Simulation summary

* trigonal Nb2TaN3 (P-3m1, no. 164): OFR2 density of states within about 0.4 eV of the Fermi energy 0.198 states/eV per atom
* Mo2WS5Te, neutral V_S center (site 5 of 5) in a sheet, 27-atom cell: HISS calculated max. energy gap near EF 1.558 eV, calculated gap between the highest occupied and lowest unoccupied levels 1.558 eV
* rhombohedral ordered Cd0.2Zn0.8Se0.4Te0.6 (R3m, no. 160): HSE06 calculated Eg 1.10 eV
* Na4Al2Sc2Te3Se5 (Cm): LDA calculated Eg 0.33 eV
* hexagonal CaSr3Ba3 (P6_3/m, no. 176), (0001) facet, 10.3 Å film: r2SCAN+SOC (remark: doubtful: it includes the strain energy of another functional's geometry) γ_surf 0.36 J/m²
* hexagonal Bi2SrO6 (P6_3/mcm, no. 193), neutral Li_i center, 36-atom cell, from the pure elements: HSE06 (remark: doubtful: it includes the strain energy of another functional's geometry) ΔEf -2.31 eV
* tetragonal Ir2SrAs2 (I4/mmm, no. 139), (100) facet, 4.0 Å film: PBEsol vacuum work function 4.56 eV
* InGa3BP5 (R3m), Al substituting for In, 1 in 7: SG4 calculated max. energy gap near EF 0.327 eV, calculated gap between the highest occupied and lowest unoccupied levels 0.327 eV
* orthorhombic ordered Mg0.5Zn0.5O (Pmc2_1, no. 26), (010) facet, 5.6 Å film: PBEsol electron affinity χ 3.40 eV
* Fr2HgF2Cl2 (I4/mmm), (100) surface, 9.9 Å film: r2SCAN+rVV10+SOC (remark: doubtful: it includes the strain energy of another functional's geometry) γ_surf 0.29 J/m²
* rhombohedral NbHf6C7 (R-3m, no. 166), neutral V_Hf center (site 2 of 3), 42-atom cell: r2SCAN density of states within about 0.4 eV of the Fermi energy 0.260 states/eV per atom
* tetragonal ordered Sr0.5Ca0.5S (I4_1/amd, no. 141): r2SCAN E_form -2.44 eV per atom
* triclinic PdSeICl (P-1, no. 2): rev-vdW-DF2 E_form -0.44 eV per atom
* orthorhombic AlMg5Ca6 (Immm, no. 71), (100) facet, 8.2 Å film: MVS density of states within about 0.2 eV of the Fermi energy 0.739 states/eV per atom
* orthorhombic VRb2Cl3F (Immm, no. 71), (100) facet, 10.5 Å film: PBEsol (remark: not the ground state) γ_surf 0.30 J/m²
* Sc4Hf3TaN8 (R-3m), Zr substituting for Hf, 1 in 6: PBEsol substitution energy E_sub 0.03 eV